Calculated properties

formula  space group  theory  result
hexagonal cesium rubidium gold phosphide Cs2Rb3AuP2  P63/mmc, No. 194  r2SCAN+rVV10  effective mass of electrons in the (001) plane 0.38 m_e; electron effective mass me* along the c direction 0.36 m_e
monoclinic strontium zinc fluoride SrZnF4  P21/c, No. 14  DFT-r2SCAN  conduction-band effective mass along b 0.54 m_e; electron effective mass at 2° from the normal to the ab plane 0.55 m_e; effective electron mass at 2° to the a direction 0.58 m_e